Calculated properties

According to HSE06, AgPdO2 (No. 98) has a calculated min. direct gap of 1.46 eV.

At the HSE06 level, CsBiCuBr6 (P1) shows a calculated min. direct gap of 1.74 eV and a calculated band gap with SOC of 1.51 eV.

According to HSE06, LiBaVF6 (No. 5) has a calculated min. direct gap of 3.74 eV.

According to GW (G₀W₀@r2SCAN), NaLi3(NH2)4 (I-4) has a calculated min. direct gap of 6.07 eV, a quasiparticle renormalization factor Z at the VBM of 0.79 and a CBM quasiparticle weight Z of 0.85.

At the HSE06 level, MoO2Cl2·H2O (No. 31) shows a calculated min. direct gap of 3.49 eV and a calculated band gap with SOC of 3.48 eV.

According to HSE06, YMn2S4 (No. 2) has a calculated min. direct gap of 1.20 eV.

According to HSE06, FeAs4 (No. 12) has a calculated min. direct gap of 0.84 eV, a calculated band gap with SOC of 0.65 eV and a calculated direct band gap with SOC of 0.81 eV.

At the HSE06 level, RbLiFeSe2 (No. 119) shows a calculated min. direct gap of 2.83 eV.

At the HSE06 level, KNbO3 (No. 221) shows a calculated min. direct gap of 3.53 eV and a calculated band gap with SOC of 2.79 eV.

At the HSE06 level, Ba2CuZnMn2F14 (No. 15) shows a calculated min. direct gap of 3.73 eV.

At the HSE06 level, C10H22PPt (No. 2) shows a calculated min. direct gap of 4.07 eV, a calculated band gap with SOC of 4.04 eV and a calculated direct band gap with SOC of 4.07 eV.

According to HSE06, Ba4SbAsO (I4mm) has a calculated min. direct gap of 1.20 eV, a calculated band gap with SOC of 1.04 eV and a calculated direct band gap with SOC of 1.04 eV.

According to r2SCAN+rVV10, ordered Sn0.8Ge0.2Te (No. 79) has a calculated min. direct gap of 0.51 eV and a calculated band gap with SOC of 0.24 eV.

According to r2SCAN, EuBe3O4 (No. 190) has a calculated min. direct gap of 0.69 eV.

According to HSE06, Tl2UV2S6 (No. 12) has a calculated min. direct gap of 0.86 eV.

At the HSE06 level, Ca2TeF2 (No. 139) shows a calculated min. direct gap of 3.34 eV, a calculated band gap with SOC of 2.24 eV and a calculated direct band gap with SOC of 3.07 eV.